Calculated properties

Task: estimate the PET-OMat-S (machine-learned potential) result for Hf2TeSe in Pc.
Answer: transverse elastic wave velocity in the polycrystal 2.388 km s⁻¹ and Debye temperature derived from elastic moduli 284.0 K

Task: estimate the LDA result for AlGa2P2As in I-4m2.
Answer: transverse elastic wave velocity in the polycrystal 3.451 km s⁻¹ and Debye temperature derived from elastic moduli 415.5 K

Task: estimate the PBEsol result for SnGe2SiO8 in Immm.
Answer: transverse elastic wave velocity in the polycrystal 4.427 km s⁻¹ and Debye temperature derived from elastic moduli 687.3 K

Q: What does PET-OMat-S (machine-learned potential) give for PdTlKCl3Br in Pm?
A: The transverse elastic wave velocity in the polycrystal is 1.244 km s⁻¹ and the Debye temperature derived from elastic moduli is 128.8 K.

Task: estimate the PET-MAD-S 1.6 (machine-learned potential) result for GaAgCsFrF6 in F-43m.
Answer: transverse elastic wave velocity in the polycrystal 1.655 km s⁻¹ and Debye temperature derived from elastic moduli 213.0 K

Task: estimate the PBEsol result for Al2Fe5 in R-3m.
Answer: transverse elastic wave velocity in the polycrystal 3.479 km s⁻¹ and Debye temperature derived from elastic moduli 511.6 K

Task: estimate the PET-OMat-S (machine-learned potential) result for Hg4TeSe3 in P-43m.
Answer: transverse elastic wave velocity in the polycrystal 1.399 km s⁻¹ and Debye temperature derived from elastic moduli 146.8 K

Task: estimate the PBEsol result for Co2VTiAs2 in P-4m2.
Answer: transverse elastic wave velocity in the polycrystal 3.417 km s⁻¹ and Debye temperature derived from elastic moduli 472.6 K